Formula	System	Functional	Remark	Result
surface reaction CH2CHCH2_ads → CH2CHCH_ads + H_ads on single-crystal Ru(0001)	-	optB88-vdW//rev-vdW-DF2	the same calculation in rev-vdW-DF2 missed its lab check	activation barrier relative to the adsorbed reactant 0.38 eV
the reaction Mo((CH3)3CN)* → Mo(CH3C(CH2)(CH3)N)* + H* on Si-terminated hexagonal MoSi2(10-11)	-	optB88-vdW//rev-vdW-DF2	the same calculation in rev-vdW-DF2 missed its lab check	activation barrier relative to the adsorbed reactant 1.76 eV
the reaction Si2H6* → SiH3SiH2* + H* on Si-terminated IrSi(011) (axes b < a < c)	-	RPBE//rev-vdW-DF2	it probably has a faster way to split; the reactant is unbound in this method, so this means little	activation barrier relative to the adsorbed reactant 0.34 eV
reaction IrO(cod)* → IrO* + cod* on Ir(211)	cod: 1,5-cyclooctadiene	optB88-vdW//rev-vdW-DF2	the same calculation in rev-vdW-DF2 missed its lab check	activation barrier relative to the adsorbed reactant 0.81 eV
surface reaction SiN(ads) → N(ads) + Si(ads) on Mo(321)	-	optB88-vdW//rev-vdW-DF2	the same calculation in rev-vdW-DF2 missed its lab check; the barrier may be too low, as DFT didn't follow the whole path	activation barrier relative to the adsorbed reactant 0.40 eV
reaction Ni(Cp)* → Ni(cyclo[CCHCHCHCH])* + H* on Al/Ni-terminated NiAl(110) precovered with 1.8 Ni(Cp) per nm²	slab area 1.64 × 10⁻¹⁴ cm² per cell	rev-vdW-DF2	this method missed its lab check on clean surfaces' barriers	activation barrier relative to the adsorbed reactant 1.82 eV; reverse reaction barrier with respect to separately adsorbed products 0.97 eV
CH3CH2CH3* dissociation into CH3CH2CH2* + H* on ScSi(010) (Sc/Si termination, c < a < b setting)	-	rev-vdW-DF2	this method missed its lab check; the program warned about an electronic state	activation barrier relative to the adsorbed reactant 1.19 eV; E_TS − E(gas-phase reactant) 0.68 eV
on Rh(211), the step Rh(cyclo-CCH2CH2CHCHCH2CH2CH)(a) → Rh(a) + cyclo-CCH2CH2CHCHCH2CH2CH(a)	-	rev-vdW-DF2	this method missed its lab check; DFT didn't follow the whole path; the saddle is mainly another motion than the bond's breaking	activation barrier relative to the adsorbed reactant 1.51 eV